| formula | symmetry | functional | result |
|---|---|---|---|
| ZrNi4Si2 (zirconium nickel silicide) | P42/mnm, #136 | r2SCAN | average Zr Bader charge 1.68 e; average Ni Bader charge -0.39 e; average Si Bader charge -0.07 e |
| Cs2NiN4O12 | P-1, #2 | r²SCAN+U | average Cs Bader charge 0.94 e; average Ni Bader charge 1.37 e; average N Bader charge 0.89 e; average O Bader charge -0.57 e |